DFT results

crystal & symmetry & method & total (electronic + ionic) dielectric constant \\
\hline
MnCr2TeO8 & Cmmm & r²SCAN+U and HSE06 & 12.8 \\
TmVO3 & Pnma & r²SCAN+U and HSE06 & 18.3 \\
CoZnCa₃O₆ & C2/c, No. 15 & r²SCAN+U and HSE06 & 14.4 \\
SrLiBO₃ & P2₁/c, No. 14 & r2SCAN & 8.4 \\